First-principles data

amorphous Si3N4 bearing 4.3 fluorine atoms and 4.3 NH groups per square nanometer, reaction Ru(tmm)(CO)3 → Ru(tmm)(CO)2* + CO (Ru(tmm)(CO)3 = tricarbonyl(trimethylenemethane)ruthenium), lateral cell area 1.16 nm², under 10 Pa of gas by transition-state theory on HSE06-D3(BJ)//r2SCAN+rVV10 (remark: not checked against measurements; its edge-sharing tetrahedra may be unusually reactive; one patch of a glass that a learned potential made; the slab has a lower form; with estimated vibrations) → Arrhenius activation energy for desorption of the gaseous product at 250 °C 0.17 eV, log10 k_des (k_des in s⁻¹) for the gaseous product at 250 °C 11.6